DFT results

RbEu₂F₅ (space group I4/mcm, #140)
functional: PBE
formation energy from the elements: -3.40 eV per atom

Ba₂FeSbO₆ (space group Cmmm, #65)
functional: PBE+U
formation energy from the elements: -2.35 eV per atom